Computed values

Formula & Space group & Theory & Result \\
\hline
SrZnO$_{2}$ (strontium zincate) & Pnma & G0W0 from r2SCAN (with r2SCAN's spin-orbit coupling added) & calculated direct QP gap minus fundamental QP gap (G_0W_0, SOC included) 0.00 eV \\
SrIn$_{2}$As$_{2}$ & P2/m & r2SCAN & BTE-calculated LTC along the a axis at 300 K using r2SCAN 2.54 W m-1 K-1; lattice thermal conductivity along the b axis at 300 K (BTE, r2SCAN) 3.63 W m-1 K-1; lattice thermal conductivity along [001] at 300 K obtained by solving the BTE with r2SCAN force constants 2.35 W m-1 K-1; mean free path above which phonons carry half of the heat at 300 K (Boltzmann transport, r²SCAN) 37.9 nm; isotropic average of the lattice thermal conductivity tensor at 300 K without isotopic disorder (phonon Boltzmann equation, r2SCAN meta-GGA) 2.86 W m-1 K-1; four-phonon scattering fraction for heat-carrying modes at 300 K from the Boltzmann transport equation with r2SCAN 6.1 % \\
MgCoNi & Amm2 & r2SCAN, quasi-harmonic to first order & mean linear thermal expansion coefficient at 300 K from r2SCAN 12.7 ×10⁻⁶ K⁻¹; mean linear CTE (300–1000 K, r2SCAN) 13.7 ×10⁻⁶ K⁻¹; r2SCAN-calculated mean Grüneisen constant at 300 K 1.59; thermal pressure coefficient αK_T at 300 K calculated with r²SCAN 4.70 MPa/K \\
YNi$_{2}$Ga$_{2}$ & P4/nmm & r2SCAN+rVV10 & V/N 16 Å³ per atom \\